Q: What does LAK + Landauer transport give for the asymmetric 44.4° grain boundary (1 -11 5)/(-1 -1 1) (Σ21) in fluorite CoSi2 (remark: the same calculation in r2SCAN missed its lab check on pure metals' clean boundaries; a form of nearly equal energy has another resistance)?
A: The ASR (area-specific resistance) is 3.62 fΩ m², the ⟨R⟩ for electrons impinging from the (1 -11 5) grain is 74.1 %, the ⟨R⟩ for electrons impinging from the (-1 -1 1) grain is 74.9 % and the Landauer G/A is 0.2057 ×10¹⁵ S/m².

Q: What does LAK + Landauer transport give for the Mo-terminated A15 Mo3Al(001) / 2.7 O atoms per nm² / AlMo2-terminated A15 Mo3Al(001) junction (listed from the bottom up, close-packed rows parallel) (remark: the same calculation in r2SCAN missed its lab check on sharp joins of pure metals; an idealized interface)?
A: The ASR (area-specific resistance) is 1.29 fΩ m², the mean probability of electron backscattering at the interface is 42.9 % and the Landauer G/A is 0.3318 ×10¹⁵ S/m².

Task: estimate the r²SCAN + Landauer transport result for the interface between two L1_2-Al3Sc(111) slabs with 3.5 interfacial C atoms per nm² (listed from the bottom up, close-packed rows parallel, the two leads aligned) (remark: this method missed its lab check on sharp joins of pure metals; an idealized interface; a lower structure may exist).
Answer: ASR (area-specific resistance) 1.13 fΩ m², mean probability of electron backscattering at the interface 37.9 % and Landauer G/A 0.3353 ×10¹⁵ S/m²

Task: estimate the r²SCAN + Landauer transport result for the Σ79 (10 7 3)[-111] symmetric tilt grain boundary in bcc Mo (remark: this method missed its lab check; may not be converged).
Answer: ASR (area-specific resistance) 0.780 fΩ m², mean probability of electron backscattering at the interface 48.1 % and Landauer G/A 0.6163 ×10¹⁵ S/m²

Task: estimate the r²SCAN + Landauer transport result for the bcc Nb(110) / bcc W(110) junction (listed from the bottom up, strained by up to 2.1%, close-packed rows parallel) (remark: this method missed its lab check; an idealized interface).
Answer: ASR (area-specific resistance) 1.33 fΩ m², R̄ (incident from bottom Nb) 75.5 %, mean electron reflection probability for incidence from the upper W 43.7 % and Landauer G/A 0.4466 ×10¹⁵ S/m²

Task: estimate the PBEsol + Landauer transport result for the Ru(0001)/LaSi2(100) junction between hcp Ru and ThSi2-type LaSi2 (listed from the bottom up, matched at 30:3 surface cells, strained by up to 1.5%, each crystal's close-packed rows turned from the last one's by 26°) (remark: the same calculation in r2SCAN missed its lab check on sharp joins of pure metals; an idealized interface).
Answer: ASR (area-specific resistance) 2.70 fΩ m², R̄ (incident from bottom Ru) 85.0 %, mean electron reflection probability for incidence from the upper LaSi2 53.1 % and Landauer G/A 0.2557 ×10¹⁵ S/m²

Q: What does LAK + Landauer transport give for the fcc Ir Σ11[1-10](332) STGB (remark: the same calculation in r2SCAN missed its lab check)?
A: The ASR (area-specific resistance) is 0.516 fΩ m², the mean probability of electron backscattering at the interface is 49.4 % and the Landauer G/A is 0.9576 ×10¹⁵ S/m².

Task: estimate the r²SCAN + Landauer transport result for the fcc Cu(111)–fcc Cu(111) contact with a bcc Mo(110) interlayer 7 monolayers thick (listed from the bottom up, matched at 10:8:10 surface cells, strained by up to 1.1%, each crystal's close-packed rows turned from the last one's by 6° then 6°, the two leads aligned) (remark: this method missed its lab check on sharp joins of pure metals; an idealized interface).
Answer: ASR (area-specific resistance) 2.03 fΩ m², mean probability of electron backscattering at the interface 69.3 % and Landauer G/A 0.3409 ×10¹⁵ S/m²

Q: What does PBEsol + Landauer transport give for the Σ99 (557)[1-10] symmetric tilt grain boundary in fcc Cu (remark: the same calculation in r2SCAN missed its lab check; a lower structure may exist; may depend on the cell's size)?
A: The ASR (area-specific resistance) is 0.116 fΩ m², the mean probability of electron backscattering at the interface is 11.5 % and the Landauer G/A is 0.9871 ×10¹⁵ S/m².

Task: estimate the PBEsol+SOC + Landauer transport result for the Σ29 (730)[001] symmetric tilt grain boundary in bcc W (remark: the same calculation in r2SCAN missed its lab check).
Answer: ASR (area-specific resistance) 1.98 fΩ m², mean probability of electron backscattering at the interface 61.2 % and Landauer G/A 0.3100 ×10¹⁵ S/m²

Task: estimate the LAK + Landauer transport result for the Cu(111) (fcc)/OsSi(110) (CsCl-type) contact (listed from the bottom up, matched at 18:8 surface cells, strained by up to 1.5%, close-packed rows parallel) (remark: the same calculation in r2SCAN missed its lab check on sharp joins of pure metals; an idealized interface).
Answer: ASR (area-specific resistance) 4.96 fΩ m², R̄ (incident from bottom Cu) 86.3 %, mean electron reflection probability for incidence from the upper OsSi 65.6 % and Landauer G/A 0.1530 ×10¹⁵ S/m²

Q: What does r²SCAN + Landauer transport give for the hcp Ru(0001) / CrB-type ZrAl(001) junction (listed from the bottom up, matched at 8:3 surface cells, strained by up to 2.8%, each crystal's close-packed rows turned from the last one's by 9°) (remark: this method missed its lab check on sharp joins of pure metals; an idealized interface)?
A: The ASR (area-specific resistance) is 2.60 fΩ m², the R̄ (incident from bottom Ru) is 85.5 %, the mean electron reflection probability for incidence from the upper ZrAl is 38.5 % and the Landauer G/A is 0.2390 ×10¹⁵ S/m².

Task: estimate the PBEsol + Landauer transport result for the asymmetric 14.6° tilt grain boundary about [0001], (5 -9 4 0)/(1 -3 2 0) in hcp Ru (remark: the same calculation in r2SCAN missed its lab check).
Answer: ASR (area-specific resistance) 0.451 fΩ m², ⟨R⟩ for electrons impinging from the (5 -9 4 0) grain 39.0 %, ⟨R⟩ for electrons impinging from the (1 -3 2 0) grain 40.2 % and Landauer G/A 0.8784 ×10¹⁵ S/m²

Q: What does PBEsol + Landauer transport give for the Σ33 (118)[1-10] symmetric tilt grain boundary in bcc Nb (remark: the same calculation in r2SCAN missed its lab check)?
A: The ASR (area-specific resistance) is 0.582 fΩ m², the mean probability of electron backscattering at the interface is 53.2 % and the Landauer G/A is 0.9142 ×10¹⁵ S/m².

Q: What does PBEsol + Landauer transport give for the asymmetric 40.5° grain boundary (5 -14 3)/(-5 -13 6) (Σ23) in fcc Rh (remark: the same calculation in r2SCAN missed its lab check)?
A: The ASR (area-specific resistance) is 0.431 fΩ m², the ⟨R⟩ for electrons impinging from the (5 -14 3) grain is 50.5 %, the ⟨R⟩ for electrons impinging from the (-5 -13 6) grain is 49.9 % and the Landauer G/A is 1.164 ×10¹⁵ S/m².

Q: What does LAK + Landauer transport give for the bcc W(110) / 6 atomic planes of rock-salt TiN(001) / bcc W(110) junction (listed from the bottom up, matched at 15:12:15 surface cells, strained by up to 2.2%, each crystal's close-packed rows turned from the last one's by 8° then 8°) (remark: the same calculation in r2SCAN missed its lab check on sharp joins of pure metals; an idealized interface)?
A: The ASR (area-specific resistance) is 3.61 fΩ m², the mean probability of electron backscattering at the interface is 71.5 % and the Landauer G/A is 0.1979 ×10¹⁵ S/m².

Task: estimate the PBEsol + Landauer transport result for Ni occupying Al sites at an asymmetric grain boundary in CsCl-type NiAl (Σ = 27, misorientation 35.4°, boundary planes (1 -4 1) and (-11 -4 5)) (lowest arrangement found, 1.92 antisite atoms per nm²) (remark: the same calculation in r2SCAN missed its lab check on pure metals' clean boundaries).
Answer: ASR (area-specific resistance) 0.760 fΩ m², ⟨R⟩ for electrons impinging from the (1 -4 1) grain 43.0 %, ⟨R⟩ for electrons impinging from the (-11 -4 5) grain 44.4 % and Landauer G/A 0.5743 ×10¹⁵ S/m²

Q: What does PBEsol + Landauer transport give for the bcc Mo(110) / Nb-terminated A15 Nb3Al(001) junction (listed from the bottom up, matched at 12:3 surface cells, strained by up to 2.6%, close-packed rows parallel) (remark: the same calculation in r2SCAN missed its lab check on sharp joins of pure metals; an idealized interface)?
A: The ASR (area-specific resistance) is 1.64 fΩ m², the R̄ (incident from bottom Mo) is 69.2 %, the mean electron reflection probability for incidence from the upper Nb3Al is 53.3 % and the Landauer G/A is 0.3747 ×10¹⁵ S/m².

Task: estimate the LAK + Landauer transport result for the CsCl-type RuAl(110) / MnP-type NiSi(010) junction (listed from the bottom up, matched at 9:4 surface cells, strained by up to 2%, each crystal's close-packed rows turned from the last one's by 9°) (remark: the same calculation in r2SCAN missed its lab check on sharp joins of pure metals; an idealized interface; may not be converged; a lower structure may exist).
Answer: ASR (area-specific resistance) 2.32 fΩ m², average reflection probability for electrons incident from the lower RuAl 79.3 %, mean electron reflection probability for incidence from the upper NiSi 49.1 % and Landauer G/A 0.2771 ×10¹⁵ S/m²

Task: estimate the r²SCAN + Landauer transport result for the Σ17 (530)[001] symmetric tilt grain boundary in CsCl-type RuAl (remark: this method missed its lab check on pure metals' clean boundaries).
Answer: ASR (area-specific resistance) 1.38 fΩ m², mean probability of electron backscattering at the interface 65.1 % and Landauer G/A 0.4712 ×10¹⁵ S/m²

Q: What does r²SCAN + Landauer transport give for the Σ99 (557)[1-10] symmetric tilt grain boundary in fcc Al (remark: this method missed its lab check)?
A: The ASR (area-specific resistance) is 0.346 fΩ m², the mean probability of electron backscattering at the interface is 32.7 % and the Landauer G/A is 0.9439 ×10¹⁵ S/m².

Q: What does r²SCAN + Landauer transport give for the Σ5 (210)[001] symmetric tilt grain boundary in CsCl-type RhAl (remark: this method missed its lab check on pure metals' clean boundaries)?
A: The ASR (area-specific resistance) is 3.44 fΩ m², the mean probability of electron backscattering at the interface is 60.1 % and the Landauer G/A is 0.1748 ×10¹⁵ S/m².

Task: estimate the PBEsol + Landauer transport result for the hcp Ru(0001) / 7 atomic planes of Ta-terminated rock-salt TaN(111) / fcc Cu(111) junction (listed from the bottom up, matched at 12:9:13 surface cells, strained by up to 1.4%, each crystal's close-packed rows turned from the last one's by 30° then 14°) (remark: the same calculation in r2SCAN missed its lab check on sharp joins of pure metals; an idealized interface; a lower structure may exist).
Answer: ASR (area-specific resistance) 1.59 fΩ m², R̄ (incident from bottom Ru) 75.0 %, mean electron reflection probability for incidence from the upper Cu 61.3 % and Landauer G/A 0.4293 ×10¹⁵ S/m²

Q: What does PBEsol + Landauer transport give for the fcc Cu(111)–fcc Cu(111) contact with a bcc Ta(110) interlayer 4 monolayers thick (listed from the bottom up, matched at 14:10:14 surface cells, strained by up to 2.1%, each crystal's close-packed rows turned from the last one's by 9° then 9°, the two leads twinned) (remark: the same calculation in r2SCAN missed its lab check on sharp joins of pure metals; an idealized interface)?
A: The ASR (area-specific resistance) is 1.27 fΩ m², the mean probability of electron backscattering at the interface is 58.7 % and the Landauer G/A is 0.4610 ×10¹⁵ S/m².